DFT results

[r2SCAN+rVV10] InCl3 adsorbed on amorphous HfO2 with 6.7 OH per nm², coverage 0.84 per nm², intact (remark: not checked against measurements; one small patch, and a learned potential made the glass; counts from the monomer, though the vapour can be largely dimers): adsorption energy E_ads (negative = exothermic) = -2.44 eV
[r2SCAN+rVV10] Al-terminated θ-CuAl2(110) / one sheet of h-BN / Al-terminated θ-CuAl2(110) junction, bottom first, surface-cell ratio 1:4:1, strained no more than 2.2%, each crystal rotated 28° then 28° from the previous one measured between close-packed rows, zigzag rows of the sheet (remark: the same calculation in r2SCAN missed its lab check; an idealized interface): work of adhesion (between the h-BN and the upper CuAl2) = 0.42 J/m²
[r2SCAN+rVV10] zinc-blende gallium antimonide, Ti interstitial (remark: the spin is unsure; a lower state may be missing): number of unpaired electrons in the +2 charge state = 2, number of unpaired electrons in the +1 charge state = 3, local magnetic moment on the Ti atom in charge state +2, within its PAW sphere = 1.46 μB, local magnetic moment on the Ti atom in charge state +1, within its PAW sphere = 1.76 μB
[rev-vdW-DF2] the reaction Ru(acac)2(CO)2* → Ru(CH3C(O)CHC(CH2)O)(acac)(CO)2* + H* on Ru(0001) precovered with 1.9 acac per nm², 1.59 nm² cell, acac: acetylacetonate: transition-state C–H bond length for the bond being broken = 1.44 Å, rigid-slab imaginary frequency at the first-order saddle point, given as a positive number = 898 1/cm, q_ads(TS), net Bader charge = -1.11 e, ZPE correction to the forward barrier = -0.11 eV
[RPBE//rev-vdW-DF2] CH3OH* → CH3O* + H* on Mo(110) precovered with 2.7 CH2CHCH2/nm², A = 1.12 nm² (remark: any barrier to entering the layer is left out): apparent activation energy relative to the gas-phase reactant = 0.42 eV
[harmonic transition-state theory on RPBE//rev-vdW-DF2] SiCl2I2* dissociation to SiClI2* and Cl* on C54-phase TiSi2(131) with mixed Si/Ti termination (indexed with a < b < c) (remark: it probably has a faster way to split): log10 kb (s⁻¹ per site, unit coverages) at 300 °C = -1.0, log10 of the probability of reaction per surface impingement from the gas at 300 °C = 0.0
[r2SCAN with HSE06 band edges] Al7InN8 (Cm, monoclinic), B-for-Al substitution, ordered alloy, 4b site with 4 N nearest neighbors at an average distance of 1.89 Å, Δμ_B = -2.55 eV and Δμ_Al = -3.06 eV relative to the elemental phases (remark: an unsure finite-size correction; not checked against measurements): E_f(q = +4, EF = E_VBM) = 1.84 eV
[r2SCAN (VASP)] indium arsenide (F-43m, cubic), Ge on As's site at the intrinsic stacking fault on (111), defect charge of -1 (remark: not checked against measurements; uncertain by about 0.005 eV from the potential step across the fault): dopant segregation energy at the site closest to the fault plane, taken from the side of the polar fault with the lower dopant energy, negative values meaning segregation is favored = 0.031 eV, dopant segregation energy at the most favorable site near the fault, taken from the side of the polar fault with the lower dopant energy, negative values meaning segregation is favored = 0.009 eV
[ωB97M-V//ωB97X-D3(BJ)] electron-induced loss of a singly charged iodine cation from gas-phase CClBr2I leaving neutral CClBr2 and 2 free electrons: Eth (thermochemical, 0 K) = 11.91 eV
[PBE0-D4//rev-vdW-DF2] the sublimation Cu2(C10H17N2)2(s) → Cu2(C10H17N2)2(g) (C10H17N2 has SMILES CC1(C)CC2CC(C)(C)[N-]C2=N1), molecular crystal, space group Pbca, 4 formula units per primitive cell (remark: the same calculation in rev-vdW-DF2 missed its lab check on differences between like compounds): energy of sublimation in the static-lattice approximation = 137.5 kJ mol⁻¹, latent heat of sublimation at 298 K = 135.0 kJ mol⁻¹, van der Waals (D4) contribution to the static-lattice sublimation energy = 149.3 kJ mol⁻¹
[ωB97M-V/SMD//B3LYP-D4 with no outer waters] aqueous [In(H3SiO4)2(H2O)4]⁺, octahedral, singlet, ligand bound by 2 O, protonated at O ×6; ligand, in any protonation state: silicate: lowest Wiberg bond order from In to the ligand's O = 0.48, highest Wiberg bond order from In to the ligand's O = 0.49, lowest In–OH2 Wiberg bond index = 0.26, highest Wiberg bond index (WBI) between In and a coordinated water molecule = 0.29
[a collision-limit estimate on PBE0-D3(BJ) with Lindemann falloff] gas-phase reaction MoOF4 → MoF4 + O (remark: not checked against measurements): log k upper limit (base 10, k in s⁻¹) at 300 °C and 100 Pa N2 = -31.7
[transition-state theory on optB88-vdW//r2SCAN+rVV10] bare TiN(100), reaction MoCl5 → MoCl4* + Cl* at a full inhibitor layer of butanethiol (bound by BuSH → C4H9S* + ½ H2; 5.6 per nm²), 1.78 nm² cell, gas at 10 Pa (remark: not checked against measurements; from a constrained structure, not a true saddle; other bonds change too; the adsorbed precursor is ionized, so this holds only at about one per cell; the inhibitors move aside, over an unknown barrier; the product can fall back, so it assumes a further step that takes 1 s; the reference layer relaxed to a lower form; the top may be a constrained point on the way into the layer; with estimated vibrations): log10 of the net turnover frequency in s⁻¹ at 250 °C, neglecting competing reactions = -19.9, log10 of the net turnover frequency in s⁻¹ at 400 °C, neglecting competing reactions = -16.2, log10 of the net turnover frequency in s⁻¹ at 550 °C, neglecting competing reactions = -15.8
[HSE06+rVV10 on r2SCAN+rVV10 geometries] lone titanium adatom on suspended monolayer 1H-WSe2 with one W vacancy and its entire first Se coordination shell of six atoms also vacant (remark: the same calculation in r2SCAN+rVV10 missed its lab check; includes a lasting relaxation of the sheet; the empty opening is metastable): Eb at the lowest-energy site, relative to the free atom (positive = bound) = 6.10 eV, energy relative to an adatom on the pristine sheet at its deepest site = -4.74 eV
[r²SCAN] amorphous InGaZnO4 with a low mass density of 5.53 g cm⁻³, Ga atom (bonded to 5 O; 3.76 Å from the defect) at an O vacancy holding one H (charge +1; as H on metal; the missing O was bonded to 1 Ga and 3 Zn; nearest metals Ga at 1.9 Å, Zn at 2.1 Å, Zn at 2.7 Å, Zn at 3.3 Å and Zn at 3.4 Å) (remark: not checked against measurements; a learned potential made the glass; without the cell's charged background, about 0.2 eV higher per unit of positive charge; with the core hole its sign may differ): initial-state chemical shift of the Ga 1s binding energy from its mean in the defect-free film = -0.45 eV, Ga 1s binding energy shift in the initial-state approximation, relative to the same atom without the defect = -0.10 eV
[ωB97M-V//ωB97X-D3(BJ)] gas-phase dissociation Nb(vinyl)F4⁺ → NbF4⁺ + C2H3 (remark: not checked against measurements): ΔE of dissociation at 0 K = 1.18 eV
[r2SCAN+rVV10//rev-vdW-DF2] chemisorbed H atom on acac-modified Ir(111) (ligand density 1.9 nm⁻²), 1.61 nm² cell, acac: acetylacetonate (remark: the same calculation in rev-vdW-DF2 missed its lab check on clean surfaces): reaction energy of formation from gaseous H2 = -0.58 eV
[r²SCAN] amorphous In-Ga-Zn oxide (In:Ga:Zn = 1:4:1), O atom (of a hydroxyl; neighbours Ga at 1.85 Å (which has 4 O), In at 2.11 Å (5 O); H at 1.020 Å; 1.02 Å from the defect) at interstitial H (charge +1; as a hydroxyl; nearest metals In at 2.4 Å, Ga at 2.5 Å, Ga at 2.6 Å, Ga at 2.8 Å and Ga at 3.0 Å) (remark: such values missed their lab check; a learned potential made the glass): NQCC C_Q for ¹⁷O = 5.54 MHz, quadrupolar asymmetry parameter ηQ = 0.53
[r²SCAN] Al3Ru2 (I4/mmm, tetragonal), jump of one host Al atom into a neighboring Al vacancy, 2.7 Å hop from the Al 4e site to a symmetry-equivalent site, Δr = (-0.5, -0.5, -0.11) in fractional coordinates (remark: not checked against measurements): saddle-point energy relative to the initial state = 0.91 eV
[PBEsol on HSE06 geometries] low quartz (silica), complex formed by a Zr-for-Si substitution and an O self-interstitial, charge +2, spin 1, about C1 symmetry, nucleus: Si with 4 O at 1.56 to 1.91 Å, 2.76 Å from the atom with the most spin (remark: the isotropic part lacks core polarization): isotropic hyperfine interaction with the ²⁹Si nucleus = -15.4 MHz, b(²⁹Si) (A∥ = a + 2b) = -2.78 MHz
[dielectric-dependent range-separated hybrid r2SCAN] N_ads on the S surface of free-standing monolayer 2H-MoSSe (Janus) (remark: the same atoms are lower as another defect; such values missed their lab check): (+/0) CTL above the VBM = 0.95 eV, (+/0) CTL below the CBM = 1.64 eV, position of the +1/0 defect transition level relative to E_vac = -5.38 eV, (0/−) CTL above the VBM = 1.75 eV, (0/−) CTL below the CBM = 0.84 eV, position of the 0/-1 defect transition level relative to E_vac = -4.58 eV
[ωB97M-V/SMD//B3LYP-D4 with no outer waters] aqueous [Hg(C3H4N2)(H2O)5]²⁺, distorted octahedral, singlet, ligand bound by 1 ring N, protonated at ring N; ligand, in any protonation state: pyrazole: Wiberg bond order of the Hg–N(ring) bond = 0.33, lowest Hg–OH2 Wiberg bond index = 0.04, highest Wiberg bond index (WBI) between Hg and a coordinated water molecule = 0.17
[r²SCAN] cobalt aluminide (Pm-3m, cubic), slip by 1/2[1-11] on (110), ε∥ = −2% (biaxial, in-plane, tension positive) (remark: not checked against measurements): unstable stacking energy, atoms relaxed laterally as well as along the fault normal = 1516 mJ/m², u_max/u_slip on the γ-line, relaxed both normal to the plane and sideways = 0.5
[r2SCAN with HSE06 band edges] tetragonal barium titanate, As interstitial, at the chemical-potential limit giving the lowest formation energy, Δμ(As) = 0 eV (elemental reference) (remark: the perfect host is probably unstable at 0 K; a lower state may be missing; not checked against measurements): E_f(q = +4, EF = E_VBM) = -2.81 eV, E_f(q = +3, EF = E_VBM) = -1.50 eV, E_f(q = +1, EF = E_VBM) = 4.60 eV, E_f(q = 0, EF = E_VBM) = 7.61 eV, E_f(q = -1, EF = E_VBM) = 10.17 eV, ΔHf (EF = E_VBM + Eg/2) = 3.46 eV
[RPBE//r2SCAN+rVV10] 4H-SiC(0001), with one H on each top Si atom, after adsorbing 8.1 H per nm², reaction H(g) → H(surface), 0.98 nm² cell (remark: r2SCAN+rVV10 missed its lab check on metals; a rebuilt layer, which a real surface needn't reach; on the hexagonally stacked one of this polytype's two terraces): ΔEr averaged over coverage from 0 to this value = -2.14 eV
[transition-state theory on r2SCAN+rVV10 (no better than guessing on published processes)] bare ruthenium(0001) versus amorphous Al2O3, OH coverage 7.2 nm⁻², initial uptake of tricarbonyl(trimethylenemethane)ruthenium after the inhibitor bis(dimethylamino)dimethylsilane (100 Pa; a full layer wherever it stays), at 10 Pa precursor (remark: this method missed its lab check on sticking probabilities; first steps on ideal surfaces, not a film's selectivity; one patch of a glass that a learned potential made; the limits are for a further step that takes 1 s or no time; the slab has a lower form; this approach missed its lab check on selectivity; uptake on Ru(0001) may be too high): lower bound on log10(r_uptake on Ru(0001) / r_uptake on Al2O3) at 150 °C = 8.4, maximum log10 ratio of uptake rates, Ru(0001) over Al2O3, at 150 °C (upper bound) = 15.9
[harmonic transition-state theory on r2SCAN+rVV10//rev-vdW-DF2] the reaction CoCl2* + SiH3* → CoCl* + SiH3Cl* on Co(0001) (remark: the same calculation in rev-vdW-DF2 missed its lab check on barriers; no saddle was found on the path; a reactant or product has no intact minimum): log10 k_fwd (s⁻¹ per site, unit coverages) at 200 °C = -10.9, log10 k_fwd (s⁻¹ per site, unit coverages) at 300 °C = -6.2, log10 k_fwd (s⁻¹ per site, unit coverages) at 400 °C = -2.9
[HISS] interstitial O2 in amorphous In-Zn-O (In:Zn = 1:2), at a site beside a void where it rests at charge 0 as a triplet O2 molecule, with O bonded to Zn at 2.17 Å, Zn at 2.43 Å, and O bonded to no metal (remark: a learned potential made the glass; not checked against measurements, and a related check on crystals missed; one site in one model): correlation energy U including structural relaxation = 0.96 eV
[ωB97X-D3(BJ)] the reactant complex of the gas-phase abstraction SiH(CH3)3 + O → SiH(CH2)(CH3)2 + OH, triplet: S − S(separated reactants) at 298 K and 1 bar = -88.5 J/(mol K), net Hirshfeld charge on the first reactant moiety = 0.01 e, total spin population on the atoms of the first reactant = 0.09
[HSE06 on r2SCAN geometries] gallium nitride (P6_3mc, hexagonal), Ge on Ga's site at the threading edge (a-type) dislocation, Burgers vector 1/3⟨11-20⟩, line along [0001], glide plane (1-100), core structure: 5/7 ring, one defect per 10.4 Å of line (remark: the same calculation in r2SCAN missed its lab check in Si): Eb to the dislocation (Eb > 0 attractive), EF − E_VBM = 1.6 eV = 0.83 eV, Eb to the dislocation (Eb > 0 attractive), EF − E_VBM = 2.8 eV = 2.17 eV
[HSE06 ΔSCF on r2SCAN+rVV10 geometries] amorphous Si3N4 surface with 4.3 NH2 and 4.3 NH groups per nm², surface N atom (bonded to 3 Si; 3.7 Å below the adsorbate-free surface's top heavy atom) beside intact adsorbed Mo(NMe2)4, adsorbed at a surface density of 0.86 × 10¹⁴ per cm² (remark: its lab check passed, but had no case like this; one small patch, and a learned potential made the glass; the surface is metastable, as it has a lower form; partly dissociated, with a bond stretched by over 18%; a bond of the surface opens): N 1s BE (vs. E_vac of the adsorbate-free surface, one-point calibration to experiment) = 401.31 eV, N 1s core-level shift with respect to the substrate line = 0.24 eV
[optB88-vdW//rev-vdW-DF2] the reaction SiCl4* → SiCl3* + Cl* on Ni/Si-terminated NiSi(111) (remark: the same calculation in rev-vdW-DF2 missed its lab check): energy barrier for the surface reaction from the adsorbed initial state = 0.55 eV, apparent activation energy relative to the gas-phase reactant = 0.03 eV